First-principles data

gaseous AlH(vinyl)⁺ (singlet, cation of: hydrido(vinyl)aluminium) was studied in ωB97X-D3(BJ), where its zero-point energy equals 1.323 eV, its lowest harmonic wavenumber equals 175 cm-1 and its highest harmonic wavenumber equals 3234 cm-1.
Within ωB97X-D3(BJ), gaseous AuF2⁻ (singlet, anion of: gold difluoride) is found to have a zero-point energy of 0.084 eV.
Within ωB97X-D3(BJ), gaseous Ga(CH2tBu)Cl2 (name: dichloro(neopentyl)gallium) is found to have a zero-point energy of 4.167 eV.
gaseous Te(tBu)⁻ (singlet, anion of: (tert-butyl)tellurium) was studied in ωB97X-D3(BJ), where its zero-point energy equals 3.292 eV.
Within ωB97X-D3(BJ), gaseous NiOCl⁺ (singlet, rearranged, cation of: chlorooxonickel) (remark: lacks the spin-orbit correction) is found to have a zero-point energy of 0.080 eV.
gaseous HfBr(NMe2)3⁻ (doublet, anion of: bromotris(dimethylamido)hafnium) was studied in ωB97X-D3(BJ) (remark: the ion is at best metastable), where its zero-point energy equals 6.626 eV.
Within ωB97X-D3(BJ), gaseous Ge(OEt)⁻ (triplet, anion of: ethoxogermanium) is found to have a zero-point energy of 1.879 eV.
gaseous AsH2(OH)⁺ (doublet, cation of: hydroxyarsine) was studied in ωB97X-D3(BJ), where its zero-point energy equals 0.804 eV, its lowest harmonic wavenumber equals 420 cm-1 and its highest harmonic wavenumber equals 3767 cm-1.
Within ωB97X-D3(BJ), gaseous GaH(NH2)⁻ (singlet, anion of: amidohydridogallium) is found to have a zero-point energy of 0.780 eV, a lowest harmonic wavenumber of 155 cm-1 and a highest harmonic wavenumber of 3664 cm-1.
Within ωB97X-D3(BJ), gaseous TeF4⁺ (doublet, cation of: tellurium tetrafluoride) is found to have a zero-point energy of 0.234 eV, a lowest harmonic wavenumber of 121 cm-1 and a highest harmonic wavenumber of 779 cm-1.
Within ωB97X-D3(BJ), gaseous Pd(OH) (name: hydroxopalladium) is found to have a zero-point energy of 0.323 eV.
gaseous BMeCl2⁺ (doublet, cation of: dichloro(methyl)borane) was studied in ωB97X-D3(BJ), where its zero-point energy equals 1.114 eV, its lowest harmonic wavenumber equals 118 cm-1 and its highest harmonic wavenumber equals 3264 cm-1.